Calculations on hexagonal CsGaTe$_2$ [P6$_3$mc] with r2SCANh yield a calculated direct gap E$_g$^dir of 1.77 eV, a calculated electronic band gap E$_g$ with SOC included of 1.51 eV, a D$_{calc}$ of 4.38 g/cm^3 and a decomposition energy (negative if stable) of 129 meV/atom.

Calculations on Ruddlesden–Popper Sr$_3$V$_2$O$_7$ with r2SCAN+U yield an energy lowering from the most stable collinear to a spiral spin structure of 0.0 meV per magnetic atom, a fraction of the spin-twist energy cost canceled by competing exchange interactions of 5 %, a deviation from collinearity of the nearest mutually rotated spins in the spin spiral of 0.00 degrees and a magnitude of the spin-spiral wave vector q of 0 ° per nm.

Calculations on TiNbSn2 [C2] with DFT-r2SCAN yield a D$_{calc}$ of 7.74 g/cm^3, a decomposition energy (negative if stable) of 23 meV/atom, an E$_{coh}$ of 4.66 eV per atom and a total DOS at the Fermi energy of 0.38 per eV per atom.

With r2SCAN+rVV10, we obtain for monoclinic NbSe$_3$ (niobium triselenide) [P2$_1$/m] (no spin) a D$_{calc}$ of 6.11 g/cm^3, an E$_{coh}$ of 4.42 eV per atom and a total DOS at the Fermi energy of 0.461 per eV per atom. When NbSe3 (monoclinic, Pm) is measured, the density is 6.406 g/cm³.

With DFT-r2SCAN, we obtain for triclinic Au$_2$HfO$_5$ [P-1] a cell volume per atom of 13.1 A^3/atom.

With DFT-r2SCAN, we obtain for cubic AgCo$_3$Ru$_4$O$_{12}$ [Im-3] an incompressibility of 238 GPa.

Calculations on monoclinic La$_3$Sc$_2$AlO$_9$ [C2/c] with DFT-r2SCAN yield a D$_{calc}$ of 6.01 g/cm^3, a decomposition energy (negative if stable) of 28 meV/atom and an E$_{coh}$ of 6.99 eV per atom.

With DFT-r2SCAN, we obtain for monoclinic Fe$_3$InO$_6$ [Pc] a calculated band gap of 1.62 eV.

Calculations on tetragonal Cu$_3$ZnTe$_4$ [I-42m] with r2SCAN+rVV10 yield a D$_{calc}$ of 6.28 g/cm^3, a decomposition energy (negative if stable) of 49 meV/atom, an E$_{coh}$ of 3.15 eV per atom and a total DOS at the Fermi energy of 0.62 per eV per atom.

Calculations on triclinic SrPrEuNbO$_6$ [P-1] with DFT-HSE06 (remark: 4f levels left out) yield a calculated band gap of 1.56 eV.

Calculations on BaSr3Ag4Bi4 [P2/m] with r2SCAN+rVV10 yield a D$_{calc}$ of 7.60 g/cm^3, a decomposition energy (negative if stable) of 4 meV/atom, an E$_{coh}$ of 3.29 eV per atom and a total DOS at the Fermi energy of 0.01 per eV per atom.

Calculations on orthorhombic Tl$_3$FeI$_5$ [Ibam] with r2SCAN+U+rVV10 yield a cell volume per atom of 36.9 A^3/atom.